{"compound": "L12 TiPd3", "method": "r2SCAN", "R(450 nm) [%]": 55, "R(550 nm) [%]": 69, "R(633 nm) [%]": 69, "R(650 nm) [%]": 67}
{"compound": "BaPdAg2In4", "space_group": "R-3m", "method": "r2SCAN", "R(450 nm) [%]": 55, "R(550 nm) [%]": 59, "R(633 nm) [%]": 61, "R(650 nm) [%]": 60}